First-principles data

Negative charge carriers (e⁻) in AlSiSe (R-3m) was studied in HSE06 + SOC, where its Seebeck coefficient at 900 K (doping 1e+18 per cm³) equals -674 μV/K, its Seebeck coefficient at 900 K (doping 1e+19 per cm³) equals -476 μV/K, its Seebeck coefficient at 900 K (doping 1e+20 per cm³) equals -281 μV/K and its Seebeck coefficient at 900 K (doping 1e+21 per cm³) equals -111 μV/K.

Holes in Th2N2Te (I4/mmm) was studied in r2SCAN + SOC, where its Seebeck coefficient at 900 K (doping 1e+18 per cm³) equals 602 μV/K, its Seebeck coefficient at 900 K (doping 1e+19 per cm³) equals 407 μV/K, its Seebeck coefficient at 900 K (doping 1e+20 per cm³) equals 231 μV/K and its Seebeck coefficient at 900 K (doping 1e+21 per cm³) equals 107 μV/K.

Negative charge carriers (e⁻) in Mg2Te3O8 (C2/c) was studied in HSE06 + SOC, where its Seebeck coefficient at 900 K (doping 1e+18 per cm³) equals -772 μV/K, its Seebeck coefficient at 900 K (doping 1e+19 per cm³) equals -574 μV/K, its Seebeck coefficient at 900 K (doping 1e+20 per cm³) equals -375 μV/K and its Seebeck coefficient at 900 K (doping 1e+21 per cm³) equals -175 μV/K.

Within r2SCAN + SOC, holes in Ag2PdP2O7 (C2/c) (remark: The undoped crystal's own electrons and holes change the coefficient by 10 μV/K or more up to 10¹⁸ per cm³ at 900 K, and the second set's often at heavier doping and lower temperature too. Those values hang on the gap, and on giving electrons and holes the same relaxation time. r2SCAN usually makes a gap too narrow. HSE06 gives these bands a gap of 3.13 eV) is found to have a Seebeck coefficient at 900 K (doping 1e+18 per cm³) of 763 μV/K, a Seebeck coefficient at 900 K (doping 1e+19 per cm³) of 578 μV/K, a Seebeck coefficient at 900 K (doping 1e+20 per cm³) of 380 μV/K and a Seebeck coefficient at 900 K (doping 1e+21 per cm³) of 182 μV/K.

Free holes in ZrTi2Ni4As4 (Pm) was studied in r2SCAN + SOC (remark: The undoped crystal's own electrons and holes change the coefficient by 10 μV/K or more up to 10²¹ per cm³ at 300 K, up to 10²¹ at 600 K and up to 10²¹ at 900 K, and the second set's often at heavier doping and lower temperature too. Those values, of which some even have their sign reversed, hang on the overlap, and on giving electrons and holes the same relaxation time. r2SCAN can close a real gap. HSE06 gives these bands no gap), where its Seebeck coefficient at 900 K (doping 1e+18 per cm³) equals -2 μV/K, its Seebeck coefficient at 900 K (doping 1e+19 per cm³) equals -2 μV/K, its Seebeck coefficient at 900 K (doping 1e+20 per cm³) equals 0 μV/K and its Seebeck coefficient at 900 K (doping 1e+21 per cm³) equals 15 μV/K.

Negative charge carriers (e⁻) in BiGaSe3 (Ama2) was studied in HSE06 + SOC, where its Seebeck coefficient at 900 K (doping 1e+18 per cm³) equals -610 μV/K, its Seebeck coefficient at 900 K (doping 1e+19 per cm³) equals -415 μV/K, its Seebeck coefficient at 900 K (doping 1e+20 per cm³) equals -237 μV/K and its Seebeck coefficient at 900 K (doping 1e+21 per cm³) equals -98 μV/K.

Within HSE06 + SOC, negative charge carriers (e⁻) in Ga2SiS (I-42d) is found to have a Seebeck coefficient at 900 K (doping 1e+18 per cm³) of -702 μV/K, a Seebeck coefficient at 900 K (doping 1e+19 per cm³) of -504 μV/K, a Seebeck coefficient at 900 K (doping 1e+20 per cm³) of -310 μV/K and a Seebeck coefficient at 900 K (doping 1e+21 per cm³) of -142 μV/K.

Within HSE06 + SOC, free holes in pyrochlore Pt2In2O7 is found to have a Seebeck coefficient at 900 K (doping 1e+18 per cm³) of 763 μV/K, a Seebeck coefficient at 900 K (doping 1e+19 per cm³) of 565 μV/K, a Seebeck coefficient at 900 K (doping 1e+20 per cm³) of 369 μV/K and a Seebeck coefficient at 900 K (doping 1e+21 per cm³) of 188 μV/K.

Free holes in Zn3(BO3)(PO4) (Cm) was studied in r2SCAN + SOC, where its Seebeck coefficient at 900 K (doping 1e+18 per cm³) equals 788 μV/K, its Seebeck coefficient at 900 K (doping 1e+19 per cm³) equals 589 μV/K, its Seebeck coefficient at 900 K (doping 1e+20 per cm³) equals 391 μV/K and its Seebeck coefficient at 900 K (doping 1e+21 per cm³) equals 193 μV/K.

Within HSE06, negative charge carriers (e⁻) in ErSCl (Pmmn) is found to have a Seebeck coefficient at 900 K (doping 1e+18 per cm³) of -758 μV/K, a Seebeck coefficient at 900 K (doping 1e+19 per cm³) of -560 μV/K, a Seebeck coefficient at 900 K (doping 1e+20 per cm³) of -363 μV/K and a Seebeck coefficient at 900 K (doping 1e+21 per cm³) of -178 μV/K.

Free holes in AgBS2 (R3c) was studied in HSE06 + SOC, where its Seebeck coefficient at 900 K (doping 1e+18 per cm³) equals 721 μV/K, its Seebeck coefficient at 900 K (doping 1e+19 per cm³) equals 522 μV/K, its Seebeck coefficient at 900 K (doping 1e+20 per cm³) equals 324 μV/K and its Seebeck coefficient at 900 K (doping 1e+21 per cm³) equals 132 μV/K.

Free holes in Sr6HfO8 (Fm-3m) was studied in r2SCAN + SOC, where its Seebeck coefficient at 900 K (doping 1e+18 per cm³) equals 888 μV/K, its Seebeck coefficient at 900 K (doping 1e+19 per cm³) equals 690 μV/K, its Seebeck coefficient at 900 K (doping 1e+20 per cm³) equals 492 μV/K and its Seebeck coefficient at 900 K (doping 1e+21 per cm³) equals 294 μV/K.